First-principles data

HSE06 ΔSCF predicts that a Si atom (bonded to 1 N at 1.71 Å and 3 Si at 2.30 to 2.39 Å; bonded to the added N; 0.8 Å into the Si from the interface) at a Si dangling bond (backed by three Si, a centre of the Pb family) with added NH2 (charge 0; 0.1 Å into the amorphous SiO2 from the interface) in a stack of SiO2 on Si(001) (model 3) (remark: atoms' shifts narrowly missed their lab check; one small model of the interface; the frozen core made Si's shifts 12% too large in test molecules) has a core-level Si 2p binding-energy shift (relative to the same atom without the defect) of 0.26 eV.

r2SCAN+rVV10 predicts that the band of the antisymmetric Ta-Cl stretch of Cl bonded to Mo and Ta (mixed with the symmetric Mo-Cl stretch of Cl bonded to three Mo; one mode per cell) at the reacting site after the step TaCl5 → TaCl4* + Cl* on uncovered (110) face of molybdenum (in-plane cell area of 1.1 nm²) (remark: such values missed their lab check in r2SCAN+rVV10; the product may have lower forms) has a harmonic wavenumber of 309 cm-1.